First-principles data

one Cl atom replacing one O atom in amorphous In-Ga oxide (In:Ga atomic ratio 2:1), O site, d(O–Ga) = 1.86, 1.94 Å and d(O–In) = 2.26 Å in the pristine structure, EF = E_CBM, chemical potentials from ½Cl₂ and ½O₂ | HSE06 (relaxed in HSE06) (remark: a learned potential made the glass; not checked against measurements; one site in one model; includes a lasting rearrangement of the glass) | formation energy (charge -1) 3.83 eV
CH3NHCCH2 adsorbed on Ru(0001) | optB88-vdW//rev-vdW-DF2 (remark: the same calculation in rev-vdW-DF2 missed its lab check) | formation energy (against CH4(g), NH3(g) and H2(g)) 1.87 eV
F_i defect in amorphous Ga-Zn oxide, cation ratio Ga:Zn = 1:1, fluoride site at q = -1, bond lengths F–Zn 1.97 and 2.43 Å, F–Ga 2.05 Å, EF at the CBM, referenced to ½F₂ | HSE06 (relaxed in HSE06) (remark: a learned potential made the glass; not checked against measurements; one site in one model) | formation energy (charge -1) -3.56 eV
CHCO/Mo(110) | r²SCAN+rVV10//rev-vdW-DF2 (remark: the same calculation in rev-vdW-DF2 missed its lab check) | formation energy (against CH4(g), H2O(g) and H2(g)) 1.38 eV
amorphous Ga₂O₃ with one O atom replaced by F, O site, pre-defect bonds to Ga of 1.81/1.87/1.92 Å, EF = EC, vs. ½F₂ and ½O₂ | DD-PBE0 (remark: a learned potential made the glass; not checked against measurements; one site in one model) | formation energy (charge +1) 1.04 eV
CH₃CHCHC adspecies on the Al termination of Al₃Ti(110) | optB88-vdW//rev-vdW-DF2 (remark: the same calculation in rev-vdW-DF2 missed its lab check) | formation energy (against CH4(g) and H2(g)) 3.75 eV
F occupying the oxygen site in amorphous 2:1:1 In-Ga-Zn oxide, O site, pre-defect bonds to In of 2.02/2.06/2.12 Å, EF = EC, vs. ½F₂ and ½O₂ | HSE06 (relaxed in HSE06) (remark: a learned potential made the glass; not checked against measurements; one site in one model; the ion has left its site, so it's more like an interstitial near a neutral vacancy) | formation energy (charge -1) -0.24 eV
Si2 adsorbed on Si-terminated Mo3Si(110) | r²SCAN+rVV10//rev-vdW-DF2 (remark: the same calculation in rev-vdW-DF2 missed its lab check) | formation energy (against SiH4(g) and H2(g)) -1.09 eV
SiN(CH3)2 adsorbed on Si-terminated tetragonal MoSi2(112) | r²SCAN+rVV10//rev-vdW-DF2 (remark: the same calculation in rev-vdW-DF2 missed its lab check; some starts fell apart, so it may be short-lived) | formation energy (against CH4(g), NH3(g), SiH4(g) and H2(g)) 1.24 eV
Co(CO)(NO) adsorbed on Co/Si-terminated CoSi2(110) | optB88-vdW//rev-vdW-DF2 (remark: the same calculation in rev-vdW-DF2 missed its lab check) | formation energy (against Co(s), CH4(g), H2O(g), NH3(g) and H2(g)) 2.85 eV
atomic O adsorbed on Ru/Si-terminated CsCl-type RuSi(110) | RPBE//rev-vdW-DF2 (remark: the same calculation in rev-vdW-DF2 missed its lab check) | formation energy (against H2O(g) and H2(g)) 0.26 eV
CHCHCHCHC adsorbed on the Si-terminated C54 TiSi₂(111) surface | RPBE//rev-vdW-DF2 (remark: the same calculation in rev-vdW-DF2 missed its lab check; the surface itself rearranges) | formation energy (against CH4(g) and H2(g)) 6.88 eV
TiCp adsorbed on N/Ti-terminated TiN(100) | RPBE//rev-vdW-DF2 (remark: the same calculation in rev-vdW-DF2 missed its lab check) | formation energy (against Ti(s), CH4(g) and H2(g)) 6.37 eV
one added water molecule (whole or as two hydroxyls) in amorphous Ga-Zn oxide (Ga:Zn = 2:1), at a site beside a void where it rests at charge 0 as two hydroxyls, with O bonded to Ga at 1.87 Å, Zn at 2.12 Å, and O bonded to Ga at 1.92 Å, Zn at 2.05 Å, Zn at 2.16 Å, Fermi level at the conduction band minimum, against water vapour | DD-PBE0 (remark: a learned potential made the glass; not checked against measurements, and a related check on crystals missed; without dispersion; one site in one model; includes a lasting rearrangement of the glass) | formation energy (charge 0) -0.95 eV
amorphous In₂O₃ with one O atom replaced by F, O site, pre-defect bonds to In of 2.07/2.08/2.14 Å, EF = EC, vs. ½F₂ and ½O₂ | HISS (remark: a learned potential made the glass; not checked against measurements; one site in one model) | formation energy (charge +1) -1.65 eV
interstitial O₂ molecule in a-InZnO with In:Zn = 1:3, void-adjacent site, q = 0 geometry: triplet O₂, no metal bond on one O, d(O–Zn) = 2.47 Å for the other, EF = E_CBM, referenced to gas-phase O₂ | HSE06 (relaxed in HSE06) (remark: a learned potential made the glass; not checked against measurements, and a related check on crystals missed; without dispersion; one site in one model) | formation energy (charge 0) 1.24 eV | formation energy (charge -1) 0.72 eV
V_O defect in amorphous In-Ga-Zn oxide, In/Ga/Zn = 2/1/3, mean over 4 sites with 2 In + 1 Ga + 1 Zn around the O site, Fermi level at the conduction band minimum, against ½O2 | HSE06 (remark: a learned potential made the glass; not checked against measurements; some of its traps are shallow in r2SCAN, and may ionise in a larger cell) | formation energy (charge 0) 3.62 eV
SiCl3 adsorbed on Si-terminated TaSi2(10-12) | r²SCAN+rVV10//rev-vdW-DF2 (remark: the same calculation in rev-vdW-DF2 missed its lab check) | formation energy (against HCl(g), SiH4(g) and H2(g)) -3.36 eV
CH3C(C)NH2 adsorbed on Co(0001) | optB88-vdW//rev-vdW-DF2 (remark: the same calculation in rev-vdW-DF2 missed its lab check) | formation energy (against CH4(g), NH3(g) and H2(g)) 2.57 eV
H_i near the a-SiO₂/a-InGaZnO₄ interface, 0.6 Å from interface 2 in a-SiO₂, bonded to 1 O for q = +1 and to 1 Si for q = -1, EF at the VBM of a-InGaZnO₄, relative to H₂ molecules | HSE06 (remark: one site in one model; its depth differs with its charge; not checked against measurements) | formation energy (charge -1) 3.51 eV
CH3O adsorbed on Al-terminated θ-CuAl2(001) | rev-vdW-DF2 (remark: this method missed its lab check) | formation energy (against CH4(g), H2O(g) and H2(g)) -0.45 eV
an interstitial N2 molecule in amorphous InGaZnO4 of low density (4.75 g/cm³), at a site beside a void where it rests at charge 0 as an N2 molecule, with N bonded to no metal, and N bonded to no metal, Fermi level at the conduction band minimum, against N2 gas | HSE06 (relaxed in HSE06) (remark: a learned potential made the glass; not checked against measurements; without dispersion; one site in one model) | formation energy (charge 0) -0.12 eV
SiF₂CH₃ adsorbate on a Ni/Si-terminated NiSi(010) slab (bulk axes b < a < c) | rev-vdW-DF2 (remark: this method missed its lab check) | formation energy (against CH4(g), SiH4(g), HF(g) and H2(g)) -3.12 eV
Cl on O's site in amorphous In-Ga-Zn oxide (In:Ga:Zn = 2:3:1), at an O site originally bonded to Ga at 1.86 Å, Zn at 2.05 Å, In at 2.10 Å, In at 2.30 Å, Fermi level at the conduction band minimum, against ½Cl2 and ½O2 | r²SCAN (remark: a learned potential made the glass; not checked against measurements; one site in one model; the ion has left its site, so it's more like an interstitial near a neutral vacancy) | formation energy (charge -1) 3.21 eV